compound  symmetry  case  theory  result
La₃Ir₂O (110)  No. 15  -  DFT-r2SCAN  energy of hydrogen adsorption with the regularized-restored SCAN (r²SCAN) functional -0.90 eV; adsorption energy of CO calculated with the r²SCAN functional -2.26 eV; E_ads(H) − E_ads(CO) (r²SCAN) 1.35 eV
Ta₃MoS₆ (0001)  No. 193  slab: large  DFT-r2SCAN  energy of hydrogen adsorption with the regularized-restored SCAN (r²SCAN) functional -0.53 eV
La₂IrCl₂ (0001)  No. 164  slab: large  DFT-r2SCAN  energy of hydrogen adsorption with the regularized-restored SCAN (r²SCAN) functional -0.46 eV; adsorption energy of CO calculated with the r²SCAN functional -0.03 eV; E_ads(H) − E_ads(CO) (r²SCAN) -0.43 eV
ThSi (001)  No. 141  slab: large  DFT-r2SCAN  energy of hydrogen adsorption with the regularized-restored SCAN (r²SCAN) functional -0.74 eV; energy of nitrogen adsorption with the regularized-restored SCAN (r²SCAN) functional -2.02 eV; E_ads(H) − E_ads(N) (r2SCAN) 1.28 eV
Pd₂PtB  No. 15  -  DFT-r2SCAN  energy of hydrogen adsorption with the regularized-restored SCAN (r²SCAN) functional -0.47 eV; energy of sulfur adsorption with the regularized-restored SCAN (r²SCAN) functional -1.47 eV; E_ads(H) − E_ads(S) (r2SCAN) 1.00 eV
Pd₆B (001)  No. 15  slab: large  DFT-r2SCAN  energy of hydrogen adsorption with the regularized-restored SCAN (r²SCAN) functional -0.56 eV; energy of oxygen adsorption with the regularized-restored SCAN (r²SCAN) functional 1.32 eV; E_ads(H) − E_ads(O) (r2SCAN) -1.87 eV
CaNiRuB₂ (001)  No. 119  -  DFT-r2SCAN  energy of hydrogen adsorption with the regularized-restored SCAN (r²SCAN) functional -0.62 eV; adsorption energy of CH₃ calculated with the r²SCAN functional 0.07 eV; E_ads(H) − E_ads(CH₃) (r²SCAN) -0.69 eV
TaGe2  P6222  (11-21) surface, slab: large  DFT-r2SCAN  energy of hydrogen adsorption with the regularized-restored SCAN (r²SCAN) functional -0.36 eV
Ni8Cu3In4Sn4  Amm2  slab: large  DFT-r2SCAN  energy of hydrogen adsorption with the regularized-restored SCAN (r²SCAN) functional -0.65 eV; E_ads(H) − E_ads(CH₃) (r²SCAN) -1.38 eV
Cu₄NiIn₃Te₈ (102)  No. 81  slab: large  DFT-r2SCAN  energy of hydrogen adsorption with the regularized-restored SCAN (r²SCAN) functional 0.26 eV
HfTiCN  P4/nmm  (110) surface, slab: large  DFT-r2SCAN  energy of hydrogen adsorption with the regularized-restored SCAN (r²SCAN) functional -0.04 eV
HfPt₆Sn (0001)  No. 166  slab: large  DFT-r2SCAN  energy of hydrogen adsorption with the regularized-restored SCAN (r²SCAN) functional -0.51 eV; adsorption energy of OH calculated with the r²SCAN functional 0.38 eV; E_ads(H) − E_ads(OH) (r²SCAN) -0.88 eV
Y₅GaSiS₃ (010)  No. 8  -  DFT-r2SCAN  energy of hydrogen adsorption with the regularized-restored SCAN (r²SCAN) functional -0.63 eV
Mg₂NiIrAl (001)  No. 107  slab: large  DFT-r2SCAN  energy of hydrogen adsorption with the regularized-restored SCAN (r²SCAN) functional -0.22 eV; adsorption energy of CO calculated with the r²SCAN functional -1.11 eV; E_ads(H) − E_ads(CO) (r²SCAN) 0.88 eV
NiZr₂N₂Se₂ (0001)  No. 166  slab: large  DFT-r2SCAN  energy of hydrogen adsorption with the regularized-restored SCAN (r²SCAN) functional 0.16 eV; adsorption energy of OH calculated with the r²SCAN functional -0.18 eV; E_ads(H) − E_ads(OH) (r²SCAN) 0.34 eV
Ni₃Ge₂Si (110)  No. 59  -  DFT-r2SCAN  energy of hydrogen adsorption with the regularized-restored SCAN (r²SCAN) functional 0.07 eV; energy of oxygen adsorption with the regularized-restored SCAN (r²SCAN) functional 0.15 eV; E_ads(H) − E_ads(O) (r2SCAN) -0.08 eV